cubic Cs₂AgSbBr₆ by HSE → calculated least direct gap 2.66 eV